Computed values

β-Si3N4(0001) with 6.0 NH2 and 6.0 NH per nm², surface N atom (bonded to 2 H and Si, and to Hf of the adsorbate; donating an H bond to N; 0.1 Å above the adsorbate-free surface's top heavy atom; one of 2 alike) beside the adsorbed product of the step N-H* + N-Hf(NH2)3* → (N)2Hf(NH2)2* + NH3 (earlier: HfCl4 binds at N-H and loses Cl as HCl, then NH3 replaces the grafted group's Cl with NH2, releasing HCl (three times)), coverage 0.67 per nm² by r2SCAN+rVV10 (remark: the product may have lower forms) -> length of the shortest nitrogen–hydrogen bond 1.01 angstrom, largest bonded N–H distance 1.02 angstrom, N–Si bond length 1.75 angstrom, nitrogen–hafnium bond distance to the adsorbate 2.60 angstrom, hydrogen-bond distance from the donated H to the N acceptor 2.30 angstrom